Computed values

| compound | symmetry | functional | result |
|---|---|---|---|
| MgYPtGe2 | I-4m2 | r²SCAN | C33 190.6 GPa; C44 63.90 GPa; ν (Hill average) 0.276; polycrystalline P-wave velocity 4.752 km s⁻¹; speed of sound (shear waves, polycrystal) 2.643 km s⁻¹; Debye temperature derived from elastic moduli 330.4 K |
| Ag2 As2 La1 | P-3m1, #164 | PBEsol | C33 113.2 GPa; C44 12.42 GPa; ħω_p (directional average) 4.309 eV; unscreened plasma energy in the basal plane 4.275 eV; ωp ∥ c 4.375 eV; direction-averaged resistivity scaling figure of merit (ρ0λ) 14.52 10⁻¹⁶ Ω m² |